AgF (silver monofluoride) [P6_3/mmc, no. 194], ε_biax = +2.4% in the (0001) plane by HSE06 hybrid DFT (remark: doubtful: it relaxed to a cell whose proportions differ from the given one's by over 8%; without LO-TO splitting) → top optical phonon 312 cm-1
AuK4RbSb2 [R-3m, no. 166] by vdW-DF3-opt1 → theoretical band gap 0.99 eV